Relaxed structures from a DFT study of Si on Hf's site near the interface of monoclinic HfO2(001) on amorphous SiO2

They can include metastable forms and reference structures, such as a clean host or a free molecule. Learned potentials proposed many of the starting structures, and made any amorphous part.

A periodic cell (Hf49O178Si40, charge +2), relaxed in r2SCAN:
267
Lattice="11.4649 0 0 0.1224 11.5557 0 0 0 26.6217" pbc="T T T"
O 10.515 1.813 0.133
O 0.544 4.077 0.085
O 2.875 8.646 0.109
O 7.933 8.788 0.107
O 3.471 11.326 0.106
O 1.183 6.737 0.216
O 6.171 4.148 0.318
O 2.801 2.292 0.535
O 9.627 5.288 0.519
O 0.575 9.303 0.515
O 7.46 0.239 0.635
Hf 5.676 11.373 0.677
O 5.413 6.979 0.797
Hf 3.492 6.772 1.01
Hf 9.981 8.992 0.991
Hf 0.795 2.223 1.25
Hf 7.776 4.475 1.273
Hf 9.145 0.77 1.427
Hf 4.719 3.176 1.409
Hf 0.113 5.567 1.603
Hf 2.398 10.095 1.569
Hf 6.803 7.97 1.684
O 1.189 0.304 1.802
O 8.3 2.659 1.823
O 3.602 4.88 1.774
O 5.838 9.713 1.897
O 10.625 7.34 2.025
O 5.463 1.427 2.384
O 10.125 10.669 2.425
O 7.737 6.153 2.482
O 0.897 3.764 2.577
O 3.273 8.341 2.589
O 8.592 8.657 2.733
O 10.808 1.732 2.769
O 6.29 4.003 2.844
O 1.678 6.265 2.826
O 3.84 10.948 2.806
O 3.528 2.837 3.245
O 10.305 5.098 3.244
O 8.134 0.544 3.303
O 1.231 9.721 3.292
O 5.878 7.571 3.513
Hf 7.123 2.271 3.712
Hf 2.605 4.603 3.722
Hf 9.476 6.961 3.732
Hf 0.319 11.541 3.688
Hf 4.822 9.338 3.77
Hf 3.955 1.04 4.047
Hf 8.649 10.287 4.119
Hf 10.842 3.338 4.187
Hf 6.306 5.674 4.193
Hf 1.751 7.923 4.157
O 1.918 0.768 4.442
O 8.834 3.024 4.532
O 4.304 5.388 4.495
O 6.632 10.033 4.475
O 11.21 7.547 4.595
O 5.843 1.307 5.067
O 1.294 3.625 5.138
O 8.208 5.92 5.142
O 10.526 10.54 5.085
O 3.626 8.243 5.186
O 11.129 1.46 5.38
O 6.574 3.778 5.412
O 2.037 6.065 5.441
O 8.929 8.382 5.387
O 4.35 10.716 5.377
O 3.568 2.054 5.908
O 8.248 11.302 5.949
O 10.479 4.362 6.002
O 1.344 8.978 5.958
O 5.939 6.585 6.076
Hf 1.578 1.732 6.311
Hf 6.251 10.97 6.316
Hf 8.454 4.042 6.377
Hf 3.91 6.362 6.39
Hf 10.825 8.618 6.368
Hf 9.856 0.42 6.75
Hf 5.273 2.765 6.74
Hf 0.757 5.043 6.823
Hf 7.686 7.341 6.812
Hf 3.093 9.65 6.781
O 6.689 9.125 7.103
O 2.143 11.459 7.104
O 8.932 2.235 7.184
O 4.32 4.542 7.168
O 11.303 6.84 7.265
O 6.158 1.059 7.711
O 10.852 10.279 7.698
O 1.608 3.321 7.776
O 8.563 5.639 7.807
O 3.987 7.945 7.805
O 0.052 1.262 7.993
O 6.977 3.618 8.017
O 9.339 8.201 8.035
O 4.758 10.538 7.968
O 2.403 5.903 8.065
O 4.184 2.443 8.536
O 8.772 0.097 8.561
O 1.988 9.297 8.551
O 11.111 4.689 8.706
O 6.676 7.058 8.711
Hf 1.088 11.103 8.923
Hf 7.799 1.873 8.959
Hf 3.299 4.261 9.026
Hf 5.673 8.84 8.951
Hf 10.239 6.534 9.095
Hf 4.651 0.636 9.317
Hf 11.491 2.828 9.351
Hf 7.115 5.196 9.445
Hf 9.394 9.84 9.377
Hf 2.495 7.504 9.49
O 7.387 9.611 9.711
O 2.699 0.217 9.768
O 5.096 4.912 9.811
O 9.528 2.451 9.884
O 0.519 7.141 9.969
O 11.277 10.132 10.269
O 6.451 0.895 10.388
O 1.787 3.488 10.414
O 4.496 7.808 10.428
O 8.999 5.39 10.477
O 0.51 0.982 10.585
O 7.234 3.309 10.6
O 5.132 10.272 10.553
O 2.908 5.74 10.672
O 9.666 7.988 10.685
O 4.141 1.852 11.018
O 2.167 8.816 11.113
O 8.977 10.994 11.155
O 6.735 6.094 11.435
O 11.14 3.342 11.455
Hf 4.722 5.993 11.549
Hf 7.043 10.547 11.601
Hf 2.364 1.098 11.655
Hf 9.043 3.545 11.664
Hf 0.158 8.372 11.729
Hf 10.617 0.056 11.892
Si 1.111 3.94 11.886
Hf 5.868 2.225 12.019
Hf 3.972 9.364 11.954
Hf 8.438 7.011 12.205
O 7.494 8.728 12.196
O 3.051 11.014 12.38
O 4.75 4.057 12.591
O 2.244 3.126 12.823
O 10.996 9.922 12.777
O 7.189 0.644 12.925
O 9.561 1.662 12.873
O 0.655 5.127 12.85
O 10.474 7.12 13.035
O 1.497 7.509 13.019
O 4.107 7.545 13.036
O 7.51 3.076 13.125
O 9.469 4.884 13.089
O 0.738 0.721 13.196
O 5.521 10.289 13.158
O 4.764 1.306 13.46
Si 3.485 3.92 13.631
Si 8.169 1.692 13.723
Si 10.786 5.636 13.66
O 3.039 5.445 13.864
Si 2.764 7.035 13.857
O 8.02 6.982 14.167
Si 5.189 11.475 14.26
O 1.622 9.954 14.402
Si 0.889 11.419 14.576
O 3.753 3.211 15.013
O 3.98 10.88 15.134
O 10.994 5.355 15.246
O 10.853 11.144 15.175
O 8.155 1.685 15.335
O 2.547 7.629 15.346
O 6.163 0.168 15.417
O 9.065 9.096 15.368
Si 8.342 7.649 15.6
O 1.669 0.602 15.718
Si 1.662 8.949 15.694
O 0.101 8.71 16.008
Si 10.365 9.814 15.999
Si 6.827 1.356 16.274
O 5.907 2.7 16.395
Si 4.515 3.537 16.412
O 6.986 7.812 16.426
Si 2.992 11.237 16.352
O 4.664 5.15 16.5
O 9.261 6.696 16.547
Si 10.55 5.766 16.796
O 2.374 9.816 16.873
O 0.315 6.579 17.438
O 3.627 0.472 17.521
O 4.697 7.694 17.491
O 10.041 10.255 17.499
O 3.503 3.091 17.578
Si 4.273 6.142 17.741
Si 6.194 8.299 17.733
O 7.151 0.808 17.753
O 6.402 9.886 17.832
O 10.229 4.616 17.942
O 2.725 6.054 18.112
Si 3.152 1.755 18.406
O 1.576 1.608 18.676
Si 1.284 6.392 18.716
Si 7.013 11.079 18.741
O 5.131 5.567 18.983
Si 10.019 10.577 19.073
O 6.696 7.674 19.155
O 10.763 0.347 19.356
O 8.442 10.737 19.448
Si 10.778 4.359 19.498
O 0.705 5.182 19.615
O 1.326 7.733 19.594
O 4.028 1.8 19.744
Si 0.406 1.432 19.787
O 11.067 2.82 19.843
Si 6.154 6.362 19.934
O 10.731 9.379 19.907
O 5.874 11.328 19.858
O 7.376 5.389 20.259
Si 0.718 8.922 20.477
O 1.806 10.133 20.45
Si 4.824 0.779 20.708
O 9.796 4.837 20.706
O 1.143 1.003 21.189
O 5.368 6.713 21.32
Si 8.376 4.974 21.448
O 3.651 0.018 21.567
O 5.901 1.633 21.552
Si 2.173 11.251 21.579
O 5.229 4.114 21.962
O 0.546 8.476 22.036
O 7.795 3.573 22.099
Si 6.303 2.961 22.357
Si 5.039 5.639 22.482
O 8.372 6.164 22.589
O 1.692 10.619 23.023
O 3.577 5.785 23.114
Si 0.746 9.324 23.395
O 6.056 5.832 23.729
O 6.121 2.487 23.915
Si 7.46 6.579 23.884
O 10.776 9.777 23.979
O 7.169 8.14 24.208
O 10.147 0.679 24.355
O 11.236 2.977 24.447
O 1.759 4.612 24.399
O 8.282 10.401 24.515
O 3.579 1.449 24.614
Si 3.257 5.151 24.57
O 1.349 8.399 24.587
O 10.778 5.511 24.775
Si 9.813 10.746 24.811
Si 4.872 2.438 24.914
O 4.21 3.904 24.991
Si 0.363 4.339 25.087
Si 11.108 1.596 25.225
O 8.187 5.991 25.216
Si 7.289 9.364 25.275
O 1.152 1.067 25.685
O 3.421 6.215 25.737
O 5.962 10.158 25.725
Si 9.696 6.192 25.756
Si 2.784 1.098 25.985
O 10.143 7.704 26.022
Si 1.383 8.224 26.183
O 5.266 1.828 26.393
O 9.954 10.746 26.444

A periodic cell (Hf49O178Si40, charge +2), relaxed in r2SCAN:
267
Lattice="11.4649 0 0 0.1224 11.5557 0 0 0 26.6217" pbc="T T T"
O 10.482 1.832 0.122
O 0.531 4.076 0.071
O 2.879 8.644 0.1
O 7.928 8.811 0.11
O 3.436 11.317 0.112
O 1.192 6.731 0.238
O 6.135 4.156 0.325
O 2.78 2.29 0.528
O 9.624 5.295 0.533
O 0.582 9.299 0.53
O 7.445 0.235 0.641
Hf 5.677 11.378 0.638
O 5.468 6.992 0.763
Hf 3.553 6.773 0.916
Hf 9.982 9.008 0.973
Hf 0.772 2.228 1.229
Hf 7.745 4.491 1.254
Hf 9.116 0.782 1.409
Hf 4.698 3.184 1.38
Hf 0.115 5.582 1.588
Hf 2.386 10.087 1.564
Hf 6.806 8.001 1.681
O 1.169 0.302 1.802
O 8.284 2.683 1.834
O 3.576 4.905 1.769
O 5.81 9.725 1.895
O 10.614 7.353 2.029
O 5.446 1.452 2.385
O 10.114 10.688 2.429
O 7.73 6.168 2.486
O 0.885 3.771 2.559
O 3.256 8.337 2.591
O 8.591 8.676 2.737
O 10.794 1.747 2.758
O 6.274 4.028 2.845
O 3.814 10.955 2.823
O 1.613 6.263 2.894
O 3.507 2.848 3.241
O 10.29 5.111 3.246
O 8.122 0.556 3.307
O 1.225 9.728 3.32
O 5.871 7.584 3.518
Hf 7.113 2.285 3.682
Hf 2.594 4.614 3.702
Hf 9.469 6.968 3.712
Hf 0.301 11.546 3.662
Hf 4.802 9.341 3.758
Hf 3.945 1.052 4.026
Hf 8.637 10.3 4.107
Hf 10.826 3.351 4.152
Hf 6.293 5.69 4.171
Hf 1.744 7.927 4.159
O 1.903 0.785 4.434
O 8.82 3.033 4.542
O 4.29 5.406 4.495
O 6.617 10.05 4.475
O 11.194 7.567 4.608
O 5.832 1.309 5.065
O 1.268 3.633 5.118
O 8.189 5.93 5.148
O 10.516 10.541 5.089
O 3.618 8.247 5.192
O 11.107 1.469 5.362
O 6.56 3.784 5.41
O 8.899 8.388 5.391
O 4.329 10.709 5.392
O 2.034 6.076 5.489
O 3.558 2.038 5.92
O 10.459 4.396 5.983
O 1.345 8.944 6.029
O 8.242 11.301 5.963
O 5.929 6.576 6.089
Hf 1.56 1.724 6.276
Hf 6.244 10.975 6.304
Hf 8.439 4.061 6.354
Hf 3.914 6.354 6.386
Hf 10.807 8.637 6.353
Hf 9.854 0.443 6.728
Hf 5.281 2.75 6.707
Hf 0.72 5.06 6.786
Hf 7.669 7.35 6.794
Hf 3.097 9.657 6.775
O 6.64 9.11 7.105
O 2.087 11.421 7.085
O 8.932 2.271 7.198
O 4.282 4.517 7.153
O 11.29 6.865 7.28
O 6.178 1.063 7.711
O 1.597 3.355 7.723
O 10.847 10.294 7.701
O 8.529 5.658 7.825
O 3.954 7.946 7.802
O 0.054 1.286 7.965
O 6.945 3.645 8.028
O 9.314 8.213 8.03
O 4.742 10.542 7.973
O 2.402 5.902 8.164
O 4.23 2.433 8.533
O 8.794 0.138 8.554
O 11.1 4.723 8.662
O 6.625 7.054 8.746
O 2.06 9.324 8.749
Hf 5.645 8.825 8.937
Hf 1.061 11.144 8.914
Hf 7.825 1.904 8.96
Hf 3.264 4.145 8.984
Hf 10.193 6.537 9.066
Hf 4.671 0.626 9.314
Hf 0.072 2.874 9.323
Hf 9.367 9.879 9.33
Hf 2.418 7.493 9.441
Hf 7.056 5.196 9.451
O 2.661 0.35 9.675
O 7.372 9.636 9.666
O 9.579 2.463 9.931
O 4.948 5.004 9.86
O 0.471 7.198 9.976
O 1.911 3.166 10.301
O 11.274 10.112 10.277
O 6.497 0.888 10.367
O 8.911 5.439 10.483
O 4.277 7.74 10.467
O 5.143 10.23 10.53
O 0.43 1.003 10.573
O 7.248 3.344 10.589
O 9.586 7.996 10.688
O 4.207 1.759 11.047
O 2.54 5.401 10.955
O 8.989 11.013 11.112
O 11.316 3.801 11.261
O 6.632 6.112 11.539
Hf 2.303 1.237 11.566
Hf 9.136 3.62 11.623
Hf 4.684 5.955 11.626
O 2.076 8.54 11.598
Hf 7.102 10.528 11.575
Si 1.386 4.327 11.693
Hf 11.339 8.409 11.698
Hf 10.599 0.09 11.895
Hf 5.95 2.194 12.001
Hf 4.061 9.499 12.03
O 2.944 11.018 12.17
Hf 8.352 7.032 12.311
O 7.475 8.748 12.255
O 4.862 3.985 12.545
O 1.674 7.495 12.572
O 2.31 3.237 12.706
O 10.881 9.939 12.794
O 7.263 0.661 12.916
O 9.635 1.719 12.856
O 0.805 5.231 13.012
O 7.577 3.107 13.083
O 9.57 4.847 13.112
O 10.484 7.126 13.072
O 4.165 7.713 13.118
O 5.528 10.399 13.127
O 0.753 0.709 13.177
O 4.821 1.393 13.521
Si 3.572 3.879 13.549
O 3.332 5.514 13.607
Si 8.228 1.74 13.705
Si 10.846 5.629 13.709
Si 2.845 7.042 13.758
O 8.059 6.914 14.247
O 1.572 9.882 14.323
Si 5.217 11.549 14.278
Si 0.87 11.374 14.533
O 3.705 3.296 14.997
O 3.973 10.895 15.059
O 10.826 11.14 15.131
O 2.265 7.482 15.168
O 8.167 1.713 15.32
O 10.966 5.409 15.312
O 6.192 0.151 15.437
O 9.004 9.113 15.404
Si 1.57 8.898 15.629
O 1.642 0.495 15.715
Si 8.334 7.634 15.656
O 11.495 8.728 16.015
Si 10.308 9.849 16.002
Si 6.848 1.365 16.269
Si 2.993 11.151 16.312
O 5.886 2.685 16.357
Si 4.494 3.523 16.406
O 6.946 7.781 16.434
O 4.648 5.131 16.537
O 9.271 6.771 16.668
O 2.43 9.677 16.759
Si 10.549 5.817 16.864
O 3.592 0.373 17.51
O 3.473 3.004 17.529
O 0.344 6.611 17.481
O 4.678 7.679 17.514
O 10.046 10.347 17.492
Si 6.18 8.292 17.745
O 7.158 0.813 17.752
Si 4.282 6.122 17.787
O 6.399 9.881 17.816
O 10.239 4.657 18
O 2.737 6.023 18.161
Si 3.131 1.678 18.379
O 1.56 1.538 18.671
Si 7.012 11.072 18.733
Si 1.304 6.407 18.764
O 5.169 5.552 19.005
Si 10.017 10.59 19.084
O 6.691 7.685 19.168
O 10.734 0.361 19.431
O 8.434 10.718 19.444
Si 10.794 4.378 19.548
O 1.379 7.757 19.622
O 4.023 1.754 19.703
O 0.71 5.217 19.675
Si 0.411 1.43 19.816
O 11.11 2.836 19.849
O 5.871 11.306 19.848
O 10.748 9.368 19.866
Si 6.181 6.367 19.957
O 7.416 5.41 20.28
Si 0.728 8.939 20.484
O 1.8 10.164 20.459
Si 4.827 0.766 20.696
O 9.815 4.82 20.767
O 1.163 1.024 21.215
O 5.385 6.717 21.333
O 5.909 1.64 21.507
Si 8.385 4.969 21.487
O 3.662 0.021 21.577
Si 2.181 11.263 21.604
O 5.24 4.113 21.941
O 0.535 8.498 22.039
O 7.793 3.564 22.115
Si 6.296 2.951 22.349
Si 5.038 5.631 22.481
O 8.371 6.151 22.632
O 1.7 10.62 23.039
O 3.563 5.76 23.076
Si 0.741 9.331 23.411
O 6.041 5.817 23.739
O 6.083 2.449 23.892
Si 7.441 6.569 23.915
O 10.771 9.794 23.98
O 7.158 8.132 24.219
O 10.12 0.691 24.347
O 11.225 2.982 24.432
O 1.738 4.633 24.384
Si 3.248 5.145 24.544
O 8.273 10.402 24.514
O 3.536 1.421 24.598
O 1.331 8.394 24.599
O 10.75 5.51 24.775
Si 9.801 10.755 24.815
Si 4.832 2.41 24.892
O 4.18 3.876 24.958
Si 0.349 4.346 25.075
Si 11.081 1.608 25.216
O 8.162 5.988 25.255
Si 7.278 9.368 25.273
O 1.119 1.074 25.696
O 3.467 6.218 25.682
O 5.939 10.149 25.708
Si 9.684 6.197 25.768
Si 2.758 1.088 25.983
O 10.137 7.707 26.026
Si 1.377 8.211 26.196
O 5.228 1.809 26.375
O 9.962 10.759 26.442

A periodic cell (Hf49O178Si40, charge +2), relaxed in r2SCAN:
267
Lattice="11.4649 0 0 0.1224 11.5557 0 0 0 26.6217" pbc="T T T"
O 0.513 4.083 0.046
O 10.466 1.842 0.095
O 2.873 8.649 0.072
O 7.921 8.84 0.101
O 3.424 11.322 0.09
O 1.19 6.728 0.22
O 6.11 4.163 0.301
O 2.759 2.298 0.502
O 9.618 5.296 0.532
O 0.573 9.301 0.501
O 7.434 0.259 0.611
Hf 5.665 11.399 0.634
O 5.472 7.01 0.722
Hf 3.56 6.785 0.88
Hf 9.976 9.02 0.954
Hf 0.756 2.239 1.205
Hf 7.723 4.506 1.228
Hf 9.102 0.797 1.387
Hf 4.681 3.194 1.362
Hf 2.378 10.096 1.536
Hf 0.108 5.587 1.571
O 3.572 4.924 1.744
Hf 6.804 8.011 1.665
O 1.159 0.314 1.773
O 8.274 2.701 1.814
O 5.814 9.74 1.88
O 10.608 7.362 2.005
O 5.44 1.462 2.367
O 10.1 10.703 2.399
O 0.878 3.779 2.535
O 7.721 6.178 2.463
O 3.252 8.348 2.56
O 10.784 1.757 2.738
O 8.587 8.686 2.718
O 6.263 4.041 2.824
O 3.809 10.966 2.793
O 1.603 6.269 2.876
O 3.496 2.86 3.209
O 10.285 5.121 3.233
O 8.106 0.568 3.28
O 1.21 9.738 3.272
O 5.858 7.592 3.49
Hf 0.175 0.003 3.636
Hf 7.109 2.303 3.663
Hf 2.595 4.631 3.68
Hf 9.465 6.979 3.693
Hf 4.799 9.356 3.735
Hf 3.941 1.065 4.001
Hf 10.827 3.365 4.132
Hf 1.739 7.944 4.122
Hf 8.629 10.315 4.083
Hf 6.285 5.704 4.156
O 1.898 0.795 4.407
O 8.822 3.032 4.527
O 4.285 5.416 4.482
O 6.614 10.051 4.465
O 11.188 7.579 4.579
O 5.831 1.323 5.047
O 1.269 3.657 5.091
O 8.184 5.944 5.124
O 10.504 10.561 5.055
O 3.611 8.264 5.163
O 11.108 1.485 5.348
O 6.563 3.795 5.393
O 8.899 8.406 5.366
O 4.333 10.738 5.361
O 2.035 6.099 5.47
O 3.556 2.072 5.873
O 1.33 9.005 5.942
O 8.237 11.328 5.94
O 10.464 4.406 5.963
O 5.922 6.607 6.063
Hf 1.563 1.75 6.252
Hf 8.446 4.065 6.33
Hf 10.807 8.664 6.316
Hf 6.24 10.989 6.291
Hf 3.905 6.378 6.379
Hf 9.844 0.464 6.707
Hf 5.278 2.751 6.685
Hf 3.079 9.683 6.728
Hf 0.739 5.069 6.762
Hf 7.666 7.367 6.77
O 4.3 4.532 7.127
O 6.663 9.14 7.105
O 2.108 11.477 7.073
O 8.938 2.288 7.206
O 11.304 6.883 7.237
O 6.181 1.076 7.705
O 1.601 3.366 7.695
O 10.827 10.326 7.659
O 8.536 5.663 7.784
O 3.955 7.991 7.77
O 0.044 1.307 7.958
O 6.946 3.641 8.013
O 9.319 8.227 8.001
O 4.742 10.561 7.958
O 2.42 5.924 8.152
O 4.191 2.414 8.486
O 8.774 0.148 8.553
O 11.1 4.719 8.638
O 1.977 9.339 8.556
O 6.634 7.056 8.707
Hf 3.277 4.172 8.938
Hf 5.633 8.833 8.921
Hf 1.052 11.157 8.884
Hf 7.813 1.91 8.963
Hf 10.221 6.543 8.999
Hf 4.652 0.633 9.314
Hf 0.046 2.876 9.32
Hf 9.354 9.892 9.315
Hf 7.078 5.196 9.4
Hf 2.408 7.616 9.433
O 2.661 0.284 9.72
O 7.361 9.579 9.716
O 5.006 4.959 9.807
O 9.575 2.492 9.944
O 0.482 7.144 9.939
O 11.248 10.118 10.218
O 1.89 3.204 10.26
O 6.465 0.892 10.374
O 8.935 5.471 10.436
O 4.331 7.706 10.398
O 5.091 10.198 10.54
O 0.427 1.009 10.554
O 7.283 3.36 10.598
O 9.643 7.995 10.63
O 2.664 5.367 10.925
O 4.176 1.84 11.021
O 8.963 10.969 11.126
O 2.074 8.745 11.235
O 11.329 3.803 11.336
Hf 4.706 5.955 11.528
O 6.666 6.15 11.468
Hf 2.297 1.224 11.578
Si 1.457 4.324 11.582
Hf 7.05 10.47 11.606
Hf 9.139 3.623 11.656
Hf 11.545 8.366 11.678
Hf 10.595 0.051 11.849
Hf 5.916 2.198 12.005
Hf 8.461 7.068 12.021
Hf 3.873 9.424 11.966
O 7.552 8.715 12.346
O 3.036 11.113 12.302
O 4.807 4.048 12.613
O 2.265 3.261 12.705
O 0.795 5.493 12.719
O 11.003 9.917 12.724
O 9.627 1.728 12.824
O 1.424 6.811 12.764
O 7.265 0.611 12.891
O 3.946 7.527 13.019
O 0.74 0.723 13.14
O 7.566 3.072 13.092
O 9.311 5.057 13.076
O 10.383 7.264 13.081
O 5.493 10.267 13.123
O 4.863 1.302 13.469
Si 3.524 3.836 13.624
Si 8.219 1.688 13.678
Si 2.724 6.849 13.847
O 3.132 5.339 14.038
Si 9.929 6.087 14.153
Si 5.212 11.445 14.239
O 1.576 9.876 14.31
Si 0.887 11.383 14.486
O 8.521 6.853 14.603
O 3.738 3.069 14.991
O 3.973 10.865 15.083
O 10.83 11.162 15.065
O 2.281 7.53 15.215
O 8.166 1.649 15.295
O 6.202 0.065 15.395
O 10.664 5.528 15.478
Si 1.561 8.916 15.635
O 1.647 0.503 15.679
O 8.96 9.265 15.682
Si 8.429 7.758 15.97
O 11.469 8.754 16.01
Si 10.368 9.966 16.073
Si 6.851 1.27 16.239
Si 2.981 11.155 16.309
O 5.887 2.581 16.389
Si 4.48 3.398 16.404
O 6.917 7.742 16.443
O 4.633 5.011 16.53
O 2.378 9.708 16.783
Si 10.524 5.918 17.104
O 9.328 7.013 17.1
O 3.576 0.341 17.529
O 0.46 6.573 17.535
O 4.663 7.57 17.526
O 10.312 10.585 17.536
O 3.452 2.945 17.553
O 7.198 0.714 17.714
Si 4.326 5.992 17.8
Si 6.132 8.238 17.77
O 6.351 9.825 17.837
O 10.229 4.74 18.203
O 2.81 5.891 18.289
Si 3.124 1.627 18.42
O 1.556 1.482 18.746
Si 7.042 11.005 18.721
Si 1.4 6.397 18.848
O 5.301 5.442 18.961
Si 10.098 10.632 19.134
O 6.699 7.642 19.17
O 8.486 10.617 19.375
O 1.513 7.794 19.623
O 10.708 0.404 19.677
O 4.051 1.699 19.721
Si 10.847 4.421 19.72
O 0.74 5.294 19.819
O 10.842 9.364 19.825
Si 0.451 1.444 19.942
O 5.945 11.28 19.87
O 11.205 2.881 19.958
Si 6.233 6.304 19.955
O 7.502 5.413 20.328
Si 0.815 8.962 20.477
O 1.86 10.209 20.481
Si 4.89 0.738 20.713
O 9.88 4.822 20.953
O 1.257 1.055 21.313
O 5.379 6.662 21.291
O 5.973 1.633 21.499
Si 8.412 4.979 21.585
O 3.867 11.554 21.625
Si 2.257 11.27 21.658
O 5.249 4.087 21.936
O 0.583 8.511 22.021
O 7.804 3.575 22.187
Si 6.311 2.94 22.367
Si 5.025 5.605 22.463
O 8.36 6.174 22.706
O 3.543 5.742 23.035
O 1.76 10.6 23.072
Si 0.764 9.328 23.405
O 6.008 5.815 23.735
O 6.066 2.434 23.898
O 10.791 9.809 23.95
Si 7.393 6.577 23.963
O 7.102 8.138 24.243
O 10.105 0.696 24.319
O 11.221 2.983 24.404
O 1.698 4.679 24.359
Si 3.22 5.153 24.515
O 8.278 10.385 24.48
O 3.514 1.416 24.577
O 1.32 8.364 24.583
O 10.689 5.496 24.756
Si 9.803 10.754 24.787
Si 4.801 2.41 24.88
O 4.14 3.873 24.922
Si 0.318 4.356 25.053
Si 11.067 1.61 25.191
O 8.106 5.998 25.312
Si 7.265 9.391 25.269
O 3.466 6.227 25.646
O 1.101 1.07 25.672
O 5.932 10.184 25.693
Si 9.654 6.199 25.77
Si 2.736 1.089 25.963
O 10.115 7.708 26.007
Si 1.371 8.207 26.181
O 5.198 1.819 26.363
O 9.958 10.764 26.413
